Simulation summary

[MS1] (100) tetragonal ZnCa4O5 surface in I4, tetragonal, thickness t = 11.0 Å: calculated E_gap = 2.76 eV
[optB88-vdW] TiCoRhAl in I-4m2: mean density of states in a window of roughly ±0.4 eV centred on EF = 0.655 states/eV per atom, near-EF spin polarization = 28.35 %, highest spin magnetic moment among all atomic sites = 0.758 Bohr magnetons
[r2SCAN-L] orthorhombic Ta2CN in Cmc2_1, orthorhombic, neutral tantalum monovacancy, 32-atom simulation cell, with respect to the elemental phases (remark: doubtful: it includes the strain energy of another functional's geometry): ΔEf = 3.78 eV
[r2SCAN] (11-20) rhombohedral ordered InP0.25As0.75 surface in R-3m, rhombohedral, thickness t = 5.9 Å: surface energy per unit area = 0.74 J/m2
[HSE06] Ti6C5, (110) surface slab, ≈9 Å thick, Ti → Nb substitution at the outermost Ti sites: magnetic moment per atom = 0.09 μB/atom
[r2SCAN] tetragonal AgMo7 in P4/mmm, tetragonal, neutral molybdenum antisite on the silver site, supercell of 32 atoms: mean density of states in a window of roughly ±0.4 eV centred on EF = 0.728 states/eV per atom
[r2SCAN+rVV10] Ge4SSe3 in P21, Cl substituting for S, 1 in 4: cell parameter a = 7.457 Å, unit-cell edge length b = 4.529 Å, unit-cell parameter c = 11.48 Å, average nearest-neighbor distance at the 3-coordinate dopant site = 2.784 Å, atomic volume change ΔΩ/Ω0 = -0.523 %
[rVV10] monoclinic MnAt2 in C2/m, monoclinic, neutral astatine monovacancy, supercell of 36 atoms: calculated largest eigenvalue gap in the neighborhood of the Fermi level = 0.964 eV, calculated E_gap (HOMO-LUMO) = 0.000 eV
[optB88-vdW] Sc2NO in R-3m, Lu substituting for Sc, 1 in 26 (remark: doubtful: it includes the strain energy of another functional's geometry): substitutional energy = 0.57 eV
[HSE06] monoclinic LuVO4 (lutetium orthovanadate) in C2/c, monoclinic, ruthenium-for-lutetium substitution, site fraction 1/4: substitutional energy = 9.26 eV
[mBEEF] (110) tetragonal AgPdZr surface in I4mm, tetragonal, thickness t = 12.3 Å: work function Φ = 4.27 eV
[SevenNet-l3i5 (machine-learned potential)] orthorhombic Mo3CrC2 in Fmm2, orthorhombic: maximum phonon frequency at Γ (simulation cell) = 514.6 cm^-1, formation energy referenced to the I4/mcm phases of Cr2C and Mo2C = 76.17 meV per atom
[rev-vdW-DF2] Ta9Nb2 in C2/m, (110) surface, 8.9 Å film: mean density of states in a window of roughly ±0.2 eV centred on EF = 1.210 states/eV per atom
[WC] (110) monoclinic BiSrF5 surface in C2/c, monoclinic, thickness t = 8.4 Å (remark: doubtful: it includes the strain energy of another functional's geometry): surface energy per unit area = 0.48 J/m2
[HSE03] hexagonal Hg2Ca in P6/mmm, hexagonal: mean density of states in a window of roughly ±0.4 eV centred on EF = 0.405 states/eV per atom
[r2SCAN] ZrF4 in I41/amd, Sb substituting for Zr, 1 in 8: net spin magnetisation per cell = 1 Bohr magnetons, highest spin magnetic moment among all atomic sites = 0.265 Bohr magnetons
[r2SCAN] trigonal Al3MnSc3Si2 in P31m, trigonal, neutral scandium monovacancy, supercell of 27 atoms (remark: not the ground state; doubtful): net spin magnetisation per cell = 6.816 Bohr magnetons
[WC] orthorhombic Sn2HfGeO8 in Cmmm, orthorhombic: electron effective mass = 0.27 m0
[r2SCAN] Ir3Co in R-3m: V/N = 13.5 Å3/atom
[HSE06] tetragonal Cs2UO4 (cesium uranate) in I4/mmm, tetragonal, (100)-oriented surface, thickness t = 4.4 Å: electron affinity χ = 0.85 eV
[PBEsol] (100) monoclinic ordered GeS0.5Te0.5 surface in P2_1/m, monoclinic, thickness t = 5.8 Å (remark: doubtful: the cell's symmetry or starting geometry may have kept it from a lower structure): valence band maximum below the vacuum level = 4.09 eV
[r2SCAN] Sc7Ga5Ge6O30 in P1: average distance from Ga to its 6 nearest neighbors = 2.020 Å
[PBEsol] orthorhombic ZnHgCd2Se4 in Amm2, orthorhombic, aluminum-for-cadmium substitution, site fraction 1/8: substitutional energy = 0.03 eV
[r2SCAN] cubic TiAs (titanium arsenide) in P2_13, cubic, (001)-oriented surface, thickness t = 10.0 Å: mean density of states in a window of roughly ±0.4 eV centred on EF = 0.589 states/eV per atom